Calculated properties

crystal; space group; case; functional; remark; result
monoclinic HfO2; P21/c; Ir on Hf's site, in its lowest form at each charge; DD-r²SCAN; not checked against measurements; "lowest principal value of the elastic dipole tensor for q = -1, EF = E_VBM (positive = expansive) -6.8 eV; intermediate principal component of the defect elastic dipole in charge state -1, Fermi energy at the valence-band maximum, positive for a defect that expands the host 2.0 eV; largest principal value of the elastic dipole tensor in charge state -1 with the Fermi level at the VBM (positive for lattice expansion) 7.3 eV"
(101) face of α-cristobalite (SiO2) bearing 4.9 single silanols (≡Si–OH) per square nanometre; -; "reaction O-SiH2I* + NH2 → O-SiHI* + NH3 (hydrogen abstraction by a radical; following O-H* + SiH2I2 → O-SiH2I* + HI; the grafted Si is bonded to one O of the surface), cell area 1.63 nm²"; r²SCAN+rVV10; "not checked against measurements; depends by tenths of an eV on whether the radical is hydrogen-bonded; depends on whether the radical takes a hydrogen bond"; "forward barrier from the adsorbed state 0.08 eV; ΔETS (vs. separated reactants) -0.51 eV; reverse activation energy relative to the adsorbed products 1.05 eV; overall kinetic barrier (largest E_later − E_earlier over all pairs of states, counting desorption) 0.66 eV"
inward diffusion of C at the Al-terminated RuAl(100) surface; -; 1.4 C atoms/nm², from its most stable site up to 2.15 Å deep to that 2.15 to 4.3 Å deep; r²SCAN+rVV10 on rescaled rev-vdW-DF2 geometries; not checked against measurements; zero-point-exclusive overall barrier height 1.51 eV
gaseous CH3NC(CH3)NCH2; -; p = 10 Pa, p(N2) = 100 Pa; unimolecular rate theory on ωB97M(2)//PBE0-D3(BJ); "the same calculation in ωB97M-V missed its lab check on main-group rates; faster routes may be missing"; "decadic logarithm of the maximum total rate coefficient for single-step unimolecular decomposition in s⁻¹ at 100 °C -24.9; decadic logarithm of the maximum total rate coefficient for single-step unimolecular decomposition in s⁻¹ at 200 °C -15.5; decadic logarithm of the maximum total rate coefficient for single-step unimolecular decomposition in s⁻¹ at 300 °C -9.4; decadic logarithm of the maximum total rate coefficient for single-step unimolecular decomposition in s⁻¹ at 400 °C -5.1; temperature at which the maximum estimate of the total one-step unimolecular dissociation rate reaches 0.01 s⁻¹ 500 °C"
cubic nickel monoaluminide; Pm-3m, #221; N atoms dispersed at random in the lattice interstices, 11.8 for every 100 atomic sites of the perfect crystal; DFT-PBEsol; -; "typical dNN(N–N) 3.08 Å; typical separation of N from its nearest Al neighbour 1.91 Å; typical separation of N from its nearest Ni neighbour 1.90 Å; typical dNN(Al–Al) 2.77 Å; typical separation of Al from its nearest Ni neighbour 2.38 Å; typical dNN(Ni–Ni) 2.57 Å"
third intermediate in the aqueous cleavage of the Si-O bond of Si(OH)2F-OSi(OH)3 (a cluster model of SiO2) by acid hydrolysis with H3O⁺; -; "3 further explicit waters, etchant at 1 mol/L, associative path; at this point: adduct"; ωB97M-V/SMD//B3LYP-D4; -; "WBI of the Si–O bond to the leaving group 0.36; charge of the central Si in Knizia's intrinsic atomic orbital scheme 1.94 e; partial charge on the leaving oxygen from intrinsic atomic orbital analysis -0.87 e"
amorphous gallium zinc oxide (Ga:Zn = 1:1) with self-trapped holes forming a peroxide defect of charge +2; -; on atoms within a few Å of an O site at the top of the valence band, originally bonded to Zn at 1.86 Å, Ga at 1.97 Å, Zn at 2.01 Å, Zn at 2.01 Å, Fermi level at the conduction band minimum, against the perfect film; DD-PBE0; "a learned potential made the glass; not checked against measurements, and a related check on crystals missed; one site in one model"; defect formation energy, q = +2 4.65 eV
P2O5-SiO2 glass with an atomic ratio Si:P of 8:1 (model composition Si32P4O74); -; reaction P-O + HCl → P-Cl + H-O of one molecule with one P-O bond, at one 1.58 Å bond selected for low product energy, attacked P coordinated by 4 O, leaving O by 1 P and 1 Si, P–O–Si angle 143°; r²SCAN+rVV10; "the glass is a bond-switching model; rough, as the saddle's unstable mode wasn't resolved"; ΔE_ZPE at the TS (vs. free gas + empty glass) 0.07 eV
gas-phase dissociative electron attachment e⁻ + Si(O)Me → SiO + CH3⁻; -; -; PBE0-D3(BJ)//ωB97X-D3(BJ); not checked against measurements; minimum energy thermochemically required for the reaction at 0 K 1.21 eV
an isolated pair of neutral He and Lu atoms; -; lowest electronic state found, head-on collision, by centre-of-mass energy; scalar-relativistic ωB97M-V; not checked against measurements; "distance of closest approach at 1000 eV 0.2939 Å; distance of closest approach at 3000 eV 0.1811 Å"
gaseous AlCl(NEt2); -; name: chloro(diethylamido)aluminium; CCSD(T)//ωB97X-D3(BJ); not checked against measurements; "vertical ionization potential 7.77 eV; adiabatic ionization potential 6.47 eV; electron affinity at the fixed neutral geometry 1.19 eV; adiabatic electron affinity Eea 1.82 eV; anion VDE 2.24 eV"
dissociation of gaseous Hf(SH)3 into Hf(SH)2 and SH; -; -; r²SCAN-D4//ωB97X-D3(BJ); not checked against measurements; bond cleavage energy at 0 K 4.13 eV
aqueous HO2⁻ etch step that breaks the Si-O bond of the SiO2 model cluster SiF3-OSiH3 but not the etchant's O-O bond; -; explicit solvation by 3 further H2O, 1 mol dm⁻³ etchant, by an associative mechanism; r²SCAN-D4/SMD//B3LYP-D4; "this method missed its lab check; no saddle was found, so a constrained structure stands in for it; in ωB97M-V/SMD it lies below a neighboring minimum, so is no barrier from that side"; activation free energy from the separated reactants to the first transition state (Si–O bond formation) at 25 °C 15.0 kJ mol⁻¹
the gas-phase reaction InMe2(OiPr) + H2O → InMe(OH)(OiPr) + CH4; -; -; PBE0-D3(BJ); "not checked against measurements; the barrier from the reactants' complex may be much higher"; "Δ‡H (one step, 298 K, from separated reactants) 51.5 kJ mol⁻¹; S(TS) − ΣS(separated reactants) at 298 K and 1 bar, one step -156 J/(mol K)"
free pair of neutral sodium and chromium atoms; -; ΔE = E_pair − ΣE_atom, lowest electronic state identified; scalar-relativistic MP2; not checked against measurements; "interaction potential at an internuclear distance of 1 Å 57.35 eV; interaction potential at an internuclear distance of 1.1 Å 37.60 eV; interaction potential at an internuclear distance of 1.2 Å 24.79 eV; interaction potential at an internuclear distance of 1.3 Å 16.30 eV; interaction potential at an internuclear distance of 1.4 Å 10.92 eV; interaction potential at an internuclear distance of 1.5 Å 7.453 eV"
gas-phase dissociation ZnCl(dmae) → ZnCl + dmae; -; dmae: 2-dimethylaminoethoxo; PBE0-D3(BJ)//ωB97X-D3(BJ); not checked against measurements; bond cleavage energy at 0 K 3.97 eV
gas-phase dissociative ionization e⁻ + Zn(nPr) → Zn + nPr⁺ (rearranged) + 2 e⁻; -; -; PBE0-D3(BJ)//ωB97X-D3(BJ); not checked against measurements; minimum energy thermochemically required for the reaction at 0 K 7.71 eV
stepped Ag(100) surface with a single Cu adatom at a close-packed step; -; -; RPBE; -; energy change for attachment to the step from the lower terrace, relative to the terrace site -0.193 eV
bond-breaking step that turns adsorbed Hf(CH3)2 into adsorbed Hf(CH2)(CH3) plus hydrogen adatom on Hf/N-terminated HfN(100); -; -; r²SCAN+rVV10//rev-vdW-DF2; "this method puts whole depositions too far uphill; the program warned about an electronic state"; reaction energy E_rxn, non-interacting separate adsorbates -0.13 eV
gallium(III) nitride; -; interstitial Ti atom (Ti_i), charge +1, spin 3/2, about C3v symmetry, nucleus: Ga with 4 N at 1.94 to 1.95 Å, 5.63 Å from the atom with the most spin, mean of 3 alike; PBEsol on HSE06 geometries; the ground state is unsure; "⁶⁹Ga quadrupole coupling constant 2.58 MHz; atomic spin population (Voronoi partitioning) 0.003 electrons"
Si(001)-(2×1):H; -; reaction GaCH3(g) + H* → GaH(CH3)* (insertion in a surface bond) at a surface Si atom, cell area 2.36 nm²; r²SCAN+rVV10; -; "Ga–Si interatomic distance for the new bond in the product structure 2.39 Å; Ga–H interatomic distance for the new bond in the product structure 1.56 Å"
magnesia; -; Au on the Mg site (Au_Mg), at the chemical-potential limit giving the lowest formation energy, Δμ(Au) = 0 eV, Δμ(Mg) = -4.85 eV (elemental references); r²SCAN with HSE06 band edges; "an unsure finite-size correction; not checked against measurements"; "formation energy in the +3 charge state with the Fermi level at the valence band maximum -1.31 eV; formation energy in the -3 charge state with the Fermi level at the valence band maximum 20.61 eV"
orthorhombic Ca2In; Pnma, #62; r2SCAN-relaxed structure, b < a < c; r²SCAN with spin–orbit coupling + Boltzmann transport with a constant mean free path; not checked against measurements; "transverse orbital magnetoresistance ratio averaged over three axes for field times mean free path of 100 T nm 4.1 %; transverse orbital magnetoresistance ratio averaged over three axes for field times mean free path of 1000 T nm 110 %; longitudinal orbital magnetoresistance Δρ/ρ at Bℓ = 100 T nm, averaged over three axes 1.2 %; longitudinal orbital magnetoresistance Δρ/ρ at Bℓ = 1000 T nm, averaged over three axes 17 %"
reaction Co(acac)2(g) + 2 SiH3CH3(g) → CoSi2(s) + 4 C2H2(g) + 4 CO(g) + 9 H2(g); -; acac: acetylacetonate; rev-vdW-DF2; this method missed its lab check, putting depositions too far uphill; "electronic energy of reaction 15.36 eV; ΔG at 200 °C with each gas at 1 bar 4.29 eV; ΔG at 300 °C with each gas at 1 bar 2.38 eV; ΔG at 400 °C with each gas at 1 bar 0.45 eV"
the gas-phase dissociation SnH2Ph⁻ → SnH2 + Ph⁻; -; -; ωB97M-V//ωB97X-D3(BJ); not checked against measurements; reaction energy for dissociation at 0 K 3.03 eV
CH3CHCH adsorbed on Si-terminated Mo3Si(110); -; -; rev-vdW-DF2; -; "net atoms-in-molecules (AIM) charge of the adsorbate -0.84 e; Δφ on adsorption at 1.35 nm² per adsorbate -0.26 eV; upper end of the adsorbate's harmonic vibrational spectrum 3019 cm^-1"
reaction Mo((CH3)3CN)2(N(CH3)2)2(g) + 2 NH3(g) → Mo(s) + 3 HN(CH3)2(g) + 3 CH3NCH2(g); -; -; RPBE//rev-vdW-DF2; this method missed its lab check, putting depositions too far uphill; "electronic energy of reaction 3.55 eV; ΔG at 200 °C with each gas at 1 bar 0.92 eV; ΔG at 300 °C with each gas at 1 bar 0.42 eV; ΔG at 400 °C with each gas at 1 bar -0.07 eV"
Sc:HfO2, monoclinic P21/c, with Sc on 6.25% of cation sites, compensating V_O on 1.56% and uncompensated V_O on 3.12% of O sites; -; fully relaxed, single Hf30Sc2O61 SQS; r²SCAN+rVV10; -; "density 9.766 g/cm^3; effective polar vibrational mode frequency 351 cm^-1"
AlMe2(OiPr) adsorbed on fluorinated wurtzite ZnO(10-10), with 11.9 F per nm²; -; coverage 0.75 per nm², reacted: split into AlC3H7OF (with F from the surface, on F, O and Zn) and C2H6 (unbound), 2 Al-C bonds opened and 1 C-C bond formed; RPBE-D3//r²SCAN+rVV10; "not checked against measurements; electrons probably enter the slab's conduction band, so it's sensitive to the cell and method; counts from the monomer, though the vapour can be largely dimers; the surface is metastable, as it has a lower form; other products may be lower"; energy change on reactive adsorption of the gas-phase molecule (negative if exothermic) -3.05 eV
single adatom of Ru on Co(0001) with one quarter of its top-layer sites taken by Si; -; -; RPBE; the added element's arrangement is assumed; "shortest interatomic distance to Si at the equilibrium adsorption site (lowest in energy) 2.26 Å; height above the topmost atom of the clean surface at the most stable adsorption site 1.61 Å; Bader charge at the most stable site -0.50 e; Hirshfeld spin moment (absolute value) of the adsorbed atom at its global-minimum adsorption site 1.35 Bohr magnetons"
wurtzite AlN(0001) capacitor with short-circuited Mo(110) electrodes; -; thickness 10 cation planes, bcc-Mo strained in plane to the ferroelectric, atomically sharp interfaces, monodomain; LDA on r²SCAN+rVV10 geometries; not checked against measurements; electric field across the film thickness (negative when opposing the polarisation) 2.6 MV/cm
Ce-substituted Pca2₁ ZrO2, 6.25% of cation sites; -; coherent with the (111) plane of the polar phase at -2% biaxial strain, in its own most stable orientation, one SQS supercell (Zr30Ce2O64); r²SCAN+rVV10; not checked against measurements; relative energy with respect to the ferroelectric Pca2_1 film -0.3 meV per formula unit